bare monoclinic-phase HfO₂ (1̄11) substrate, C atom (in C4H10N; bonded to 3 H and C; one of 2 alike) of the adsorbed product of the step SiH2(NEt2)2 → SiH2(NEt2)* + NEt2*, adsorbate coverage of 0.76 per nm² | PBEsol ΔSCF on r2SCAN+rVV10 geometries (remark: not checked against measurements; the product may have lower forms) | C 1s binding energy shift vs. C bonded to 3 H and C in gas-phase BDEAS -0.74 eV
OH-terminated amorphous Al₂O₃ (7.2 OH nm⁻²), C atom (bonded to H, 2 C and Ru; one of 5 alike) of intact adsorbed RuCpEt(CO)2, adsorbate coverage of 0.90 per nm² | PBEsol ΔSCF on r2SCAN+rVV10 geometries (remark: not checked against measurements; one small patch, and a learned potential made the glass; the surface is metastable, as it has a lower form) | core-level C 1s binding-energy shift (relative to C bonded to H, 2 C and Ru in gaseous RuCpEt(CO)2) -0.50 eV
amorphous SiO2 with 4.1 OH per nm², C atom (bonded to 3 H and C; one of 8 alike) of intact adsorbed Hf(OiPr)4, coverage 0.34 per nm² | HSE06 ΔSCF on r2SCAN+rVV10 geometries (remark: not checked against measurements; one small patch, and a learned potential made the glass; the surface is metastable, as it has a lower form; at best metastable, as a reacted form is lower) | core-level C 1s binding-energy shift (relative to C bonded to 3 H and C in gaseous Hf(OiPr)4) -0.21 eV